Simulation summary

We ran ωB97M-V//ωB97X-D3(BJ) on gaseous Co(acac)(CO)⁻ (anion of: (acetylacetonato)(carbonyl)cobalt) (remark: spin-contaminated) and found that its ground-state multiplicity is 2.
We ran ωB97M-V//ωB97X-D3(BJ) on gaseous CoCp(chd)⁺ (cation of: (1,3-cyclohexadiene)(cyclopentadienyl)cobalt) and found that its ground-state multiplicity is 2.
We ran ωB97M-V//ωB97X-D3(BJ) on gaseous Ni(N(CH3)2)Cl and found that its ground-state multiplicity is 3.
We ran ωB97M-V//ωB97X-D3(BJ) on gaseous Co(CH3CH(CH3)O)(CO)3 and found that its ground-state multiplicity is 3.
When gaseous Cr(CO)4(N2)⁺ (cation of: tetracarbonyl(dinitrogen)chromium) is calculated with ωB97M-V//ωB97X-D3(BJ) (remark: a ground state's spin is unsure), the ground-state multiplicity is 4.
When gaseous Ni(CH3CH(CH3)O)Cl is calculated with ωB97M-V//ωB97X-D3(BJ), the ground-state multiplicity is 3.
When gaseous Mo(NH2NH)F4 is calculated with ωB97M-V//ωB97X-D3(BJ), the ground-state multiplicity is 2.
When gaseous MoClI4 is calculated with ωB97M-V//ωB97X-D3(BJ), the ground-state multiplicity is 2.
When gaseous MnCp(CO)(OH2) (name: aqua(carbonyl)(cyclopentadienyl)manganese) is calculated with ωB97M-V//ωB97X-D3(BJ) (remark: a ground state's spin is unsure), the ground-state multiplicity is 5.
We ran ωB97M-V//ωB97X-D3(BJ) on gaseous Mn(NH2)(CO)3⁻ (anion of: amidotricarbonylmanganese) and found that its ground-state multiplicity is 2.